formula & symmetry & case & theory & remark & result \\
\hline
La$_{2}$AgF$_{8}$(0 1 0) & C2/m, no. 12 & d$_{slab}$ = 11.3 Å & DFT-HSE06 & - & work function 6.5 eV \\
C11b Cr$_{2}$Al & - & substitutional Ir on the Al site, 1/9 substitution & r²SCAN+rVV10 & doubtful: it includes the strain energy of another functional's geometry & substitution energy 0.3 eV \\
Cu$_{3}$Nb$_{2}$O$_{8}$ & P-1, no. 2 & - & MACE-MPA-0 (machine-learned potential) & not the ground state & volume 12 Å³ per atom \\
NbIr & P4/mmm, no. 123 & substitutional W on the Nb site, doped with 6.25% tungsten & DFT-PBEsol & - & density of states within about 0.4 eV of the Fermi level 0.803 states/eV per atom \\
TiNb$_{3}$C$_{2}$N$_{2}$ & I4/mmm, no. 139 & substitutional Hf on the Nb site (next to 2 C and 4 N), 1/12 substitution & MACE-MPA-0 (machine-learned potential) & - & substitution energy -1.9 eV \\
BeZn$_{3}$Se$_{4}$(11-20) & R3m, no. 160 & d$_{slab}$ = 9.7 Å & DFT-HSE06 & - & calculated smallest direct gap 3.095 eV \\
SrSi2 & R-3m & Eu substituting for Sr, 1 in 8 & PBEsol+U & - & density of states within about 0.4 eV of the Fermi level 0.222 states/eV per atom; spin polarisation near the Fermi level 2.50 %; net spin moment of the cell 7.04 μB; largest spin moment on one atom 6.727 μB \\
TiSn3S6Se2 & P-3m1 & neutral S vacancy (site 3 of 3), 36-atom cell & DD-RSH-CAM & doubtful & calculated widest gap near the Fermi level 0.569 eV \\
Ti$_{2}$NbSn & P4/mmm, no. 123 & neutral Ti-on-Sn antisite, 32-site supercell, all Δμ = 0 relative to the elemental phases & PET-OMAD-S (machine-learned potential) & - & defect formation energy 1.7 eV \\
PdNi$_{2}$Au$_{3}$Sn$_{6}$ & P-3m1, no. 164 & - & DFT-PBEsol & - & bulk modulus 111 GPa \\
Sr$_{2}$NiCuP$_{2}$ & P-6m2, no. 187 & neutral P monovacancy (next to 3 Cu), 24-atom simulation cell & DFT-PBEsol & doubtful & density of states within about 0.4 eV of the Fermi level 0.415 states/eV per atom \\
AlB$_{2}$NSb$_{2}$ & Cm, no. 8 & - & DFT-PBEsol & - & volume 16 Å³ per atom \\
SnGeSeS & Pc, no. 7 & - & r²SCAN+rVV10 & - & mean distance from S to its 3 nearest neighbours 2.542 Å; mean distance from Se to its 3 nearest neighbours 2.660 Å \\
La2NiN2 & Fmmm & - & PET-OMat-S (machine-learned potential) & - & volume 17 Å³ per atom \\
TaAu$_{5}$ & Amm2, no. 38 & substitutional Zr on the Ta site, 1/6 substitution & DFT-PBEsol & - & substitution energy -1.4 eV \\
Sc$_{6}$Ru$_{5}$Ag(0 0 1) & Immm, no. 71 & d$_{slab}$ = 6.7 Å & DFT-r2SCAN & - & density of states within about 0.2 eV of the Fermi level 0.908 states/eV per atom \\
Rb$_{2}$PdF$_{3}$Cl(1 1 0) & Amm2, no. 38 & d$_{slab}$ = 7.1 Å & DFT-r2SCAN & - & surface energy 0.2 J/m² \\
LaYPt$_{4}$Ni$_{6}$ & Immm, no. 71 & - & r²SCAN+rVV10 & - & density of states within about 0.4 eV of the Fermi level 0.783 states/eV per atom; spin polarisation near the Fermi level -44.56 %; largest spin moment on one atom 0.643 μB \\
Cu3Au-type CrPt$_{3}$(1 1 1) & - & d$_{slab}$ = 6.7 Å & SevenNet-0 (machine-learned potential) & - & surface energy 1.4 J/m² \\
chalcopyrite CuAlS$_{2}$ & - & substitutional Mo on the Cu site, 1/8 substitution & PBEsol+DMFT & - & largest lasting moment of a d shell in the paramagnet 4.210 μB; largest instantaneous moment of a d shell 4.304 μB \\
BaSr$_{3}$Pd & I4mm, no. 107 & - & PET-OMAD-S (machine-learned potential) & without LO-TO splitting & top optical phonon 135 cm⁻¹ \\
LaRhPF(1 0 1) & P4/nmm, no. 129 & d$_{slab}$ = 10.7 Å & DFT-HSE06 & - & calculated band gap 0.0 eV \\
In$_{2}$Ga$_{2}$SnO$_{8}$ & C2/m, no. 12 & neutral Sn-on-Ga antisite, 39-site supercell, all Δμ = 0 relative to the elemental phases & DFT-r2SCAN & - & defect formation energy 1.7 eV \\
Cs$_{4}$Rb$_{2}$SbBi & P-6m2, no. 187 & - & DFT-PBEsol & - & density of states within about 0.4 eV of the Fermi level 0.665 states/eV per atom \\